Computed values

Zn2CuO3 [Cm]
functional: MACE-MPA-0 (machine-learned potential)
formation energy: -1.20 eV per atom

SnPbLa2O6 [R-3], +2% biaxial strain in (0001), no Poisson relaxation
functional: GGA-PBEsol
mean NN distance: 2.209 Å
shortest Sn–X distance (X in the first shell): 2.107 Å
longest Sn bond length in the first coordination shell: 2.107 Å

In2AlN3 [Imm2], -1.2% uniaxial strain along [001]
functional: SevenNet-l3i5+D3(BJ) (machine-learned potential)
remark: without LO-TO splitting
highest Γ-point phonon frequency: 680 cm⁻¹

NaCl-type lithium iodide, -2% isotropic strain within the (001) plane
functional: GGA-PBEsol
density: 4.447 g/cm^3
mean NN distance: 2.892 Å
shortest Li–X distance (X in the first shell): 2.892 Å
longest Li bond length in the first coordination shell: 2.987 Å
out-of-plane strain normal to (001): 1.228 %
experiment: unstrained LiI (Fm-3m): density 4.061 g/cm³ (single crystal, 298 K)

PdNi3GeSi3 [Pm], at 12 GPa
functional: PET-OMat-S (machine-learned potential)
volume: 12.4 A^3/atom

Ni2CaF8 [I422]
functional: PBE+U
cell parameter a: 5.278 Å
cell length c: 10.56 Å

Ni3PtGe2Si2 [Pm], +1.5% isotropic strain within the (100) plane
functional: PET-OMat-S (machine-learned potential)
volume: 13.9 A^3/atom

ScTaO4 [I-4m2], +3% uniaxial strain along [100], other dimensions held
functional: AM05
orientationally averaged effective hole mass (harmonic average): 3.024 m₀
total energy per atom referenced to zero strain: 13.45 meV atom⁻¹
uniaxial tensile stress (negative in compression): 10.40 GPa

Sn3Ge [C2/c], -3.6% isotropic strain within the (001) plane
functional: GGA-PBEsol
volume: 23.9 A^3/atom

MoTiW2Se8 [Pmm2], at 1.5 gigapascals
functional: r2SCAN+D3(BJ)
cell parameter a: 3.312 Å
length of lattice vector b: 12.63 Å
cell length c: 5.784 Å
density: 7.846 g/cm^3
mean NN distance: 2.522 Å
shortest W–X distance (X in the first shell): 2.517 Å

MgAgAs-type SnAuSc
functional: GGA-PBEsol
longitudinal sound velocity v_l (polycrystalline): 4.301 km s⁻¹
aggregate shear-wave velocity V_S: 2.331 km s⁻¹
Θ_D (elastic): 276.2 K

Mo4SSeTe6 [Pm], +1.5% axial strain in the [010] direction
functional: r²SCAN
orientationally averaged effective hole mass (harmonic average): 1.568 m₀

Ni4GeSi3 [Pm]
functional: GGA-PBEsol
formation energy: -0.53 eV per atom

WNbSe4 [Cm]
functional: SCAN
near-Fermi-level density of states (DOS, window half-width ≈ 0.2 eV): 0.460 states/eV per atom

AlY2ScO6 [R3], at the lattice parameters of ScIn2AlO6
functional: GGA-PBEsol
remark: without LO-TO splitting
highest Γ-point phonon frequency: 703 cm⁻¹

Ti2Ba2N3F3 [Cm], +1.6% isotropic strain within the (010) plane
functional: GGA-PBE
near-Fermi-level density of states (DOS, window half-width ≈ 0.2 eV): 0.256 states/eV per atom
total energy per atom referenced to zero strain: 2.995 meV atom⁻¹
average in-plane normal stress (+ tensile, − compressive): 2.007 GPa

Se [C2/m]
functional: r²SCAN
remark: doubtful: the k-mesh, or the interpolation on it, may be too coarse
near-Fermi-level density of states (DOS, window half-width ≈ 0.2 eV): 0.147 states/eV per atom

Ta2ZrB3 [P-3m1]
functional: MACE-MPA-0 (machine-learned potential)
remark: without LO-TO splitting
highest Γ-point phonon frequency: 601 cm⁻¹

Be2YN2Cl [P-6m2], +1.6% biaxial strain in the (0001) plane
functional: PET-OMat-S (machine-learned potential)
total energy per atom referenced to zero strain: 6.058 meV atom⁻¹
average in-plane normal stress (+ tensile, − compressive): 5.021 GPa

Hf2TiGeO8 [Cm], +0.5% biaxial strain in the (001) plane
functional: r²SCAN
cell parameter a: 12.60 Å
length of lattice vector b: 3.867 Å
cell length c: 6.706 Å
density: 6.437 g/cm^3
mean NN distance: 1.899 Å
shortest O–X distance (X in the first shell): 1.743 Å

Ag5Hf [F-43m], at 10 gigapascals
functional: GGA-PBE
volume: 17.3 A^3/atom

β-gallium(II) selenide, +2.25% shear, axes [1-100] and [0001]
functional: PBE+D3(BJ)
remark: doubtful
mean clamped-ion dielectric constant: 7.911
n_∞ (orientational average): 2.813
experiment: unstrained GaSe (hexagonal, P63/mmc): electronic permittivity 5.76 (along c); unstrained GaSe (phase not stated): refractive index 3 (at 514 nm)

PbLi2TeO6 [R3]
functional: GW (G0W0 from PBE)
theoretical electronic band gap: 1.92 eV

InVCSn [P3m1]
functional: GGA-PBEsol
total magnetic moment per atom: 0.15 μ_B/atom